Cu at the Σ19 (331)[1-10] symmetric tilt grain boundary in fcc Al (substituting on the most compressed Al site, one solute atom per 0.87 nm²) was studied in DFT-r2SCAN (remark: this method missed its lab check), where its impurity segregation energy with respect to the substitutional position in bulk Al (negative = attractive) equals 0.00 eV.